DFT results

crystal & space group & system & functional & result & experiment \\
\hline
chalcopyrite silver indium diselenide & I$\bar{4}$2d, #122 & - & r²SCAN & lattice parameter a 6.151 Å; c 11.87 Å & a = 6.102, c = 11.69 Å (chalcopyrite, 298 K) \\
Mn$_{2}$InB$_{2}$ & Cmmm, #65 & - & GGA-PBEsol & lattice parameter a 2.864 Å; length of lattice vector b 12.42 Å; c 2.873 Å; mass density 8.004 g/cm³; mean distance to the closest neighbouring atom 2.064 Å; mean interatomic distance between manganese and its 6 nearest neighbouring atoms 2.126 Å & - \\
Ga$_{5}$ScN$_{6}$ & R3, #146 & - & r²SCAN & lattice parameter a 5.621 Å; c 15.58 Å & - \\
In$_{2}$Ga$_{3}$AlN$_{6}$ & P1, #1 & $\mathrm{Sn_{In}}$ (site 1 of 2), 1 out of 4 & GGA-PBEsol & lattice parameter a 3.278 Å; length of lattice vector b 5.314 Å; c 8.809 Å; mean dopant–neighbour distance over the 4 closest atoms 2.094 Å; volume change per atom 0.990 % & - \\
ordered InSb$_{0.25}$P$_{0.75}$ & P$\bar{4}$3m, #215 & - & r²SCAN & lattice parameter a 6.067 Å & - \\
Cd$_{3}$S$_{2}$Te & P3m1, #156 & with -3% equibiaxial strain parallel to (0001) in the ordered crystal's frame & LDA & lattice parameter a 4.100 Å; c 10.71 Å & - \\
GaB4N5 & R3m & C substituting for N (site 1 of 5), 20% C & r²SCAN & lattice parameter a 2.657 Å; c 34.17 Å; average nearest-neighbor distance at the doped site 1.594 Å; volume change per atom 0.558 % & - \\
InGaSbP & R3m, #160 & - & GGA-PBE & lattice parameter a 4.286 Å; c 21.42 Å; mass density 4.929 g/cm³; mean distance to the closest neighbouring atom 2.594 Å; mean interatomic distance between phosphorus and its 4 nearest neighbouring atoms 2.562 Å; mean interatomic distance between antimony and its 4 nearest neighbouring atoms 2.745 Å & - \\
ordered Ga$_{0.75}$Al$_{0.25}$As & I222, #23 & $\mathrm{Zn_{Al}}$, biaxial ε$_{∥}$ = +0.5% on (100), doping level 1/4 & GGA-PBEsol & lattice parameter a 5.638 Å; length of lattice vector b 5.717 Å; c 11.44 Å; mean dopant–neighbour distance over the 4 closest atoms 2.433 Å; volume change per atom -0.490 % & - \\
BiSb$_{3}$Te$_{6}$ & Cm, #8 & - & PBE+D3(BJ) & lattice parameter a 7.455 Å; length of lattice vector b 4.299 Å; c 20.09 Å & - \\
ordered In$_{0.5}$Al$_{0.5}$N & P3m1, #156 & $\mathrm{Cd_{Al}}$, 1 out of 9 & r²SCAN & lattice parameter a 3.335 Å; c 5.488 Å; mean dopant–neighbour distance over the 4 closest atoms 2.265 Å; volume change per atom 2.221 % & - \\
magnesia & - & - & GGA-PBE & lattice parameter a 4.250 Å; mass density 3.487 g/cm³; mean distance to the closest neighbouring atom 2.125 Å; shortest interatomic contact 2.125 Å & a = 4.2 Å (fcc), density = 3.58 g/cm³ (Irtran 5) \\
carbon & Fmmm, #69 & $\mathrm{N_{C}}$, 1 out of 64 & r2SCAN+rVV10 & lattice parameter a 2.453 Å; length of lattice vector b 4.248 Å; mean dopant–neighbour distance over the 3 closest atoms 1.404 Å & - \\
RuIrCu6Al8 & Cmmm & Ni substituting for Cu (next to 8 Al and 6 Cu), 16.7% Ni & GGA-PBE & lattice parameter a 6.009 Å; length of lattice vector b 23.50 Å; c 3.005 Å; mean dopant–neighbour distance over the 14 closest atoms 2.726 Å; volume change per atom -1.508 % & - \\
In4Se3S & - & Cd substituting for In (site 4 of 4) in a sheet, 25% Cd & GGA-PBEsol & lattice parameter a 4.056 Å; length of lattice vector b 6.999 Å; thickness t measured between outermost atomic centres 5.218 Å; mean dopant–neighbour distance over the 4 closest atoms 2.630 Å; per-atom area change ΔA/A$_{0}$ 5.270 % & - \\
delta′-dititanium nitride & - & - & GGA-PBEsol & lattice parameter a 4.106 Å; c 8.770 Å & a = 4.144, c = 8.787 Å (δ') \\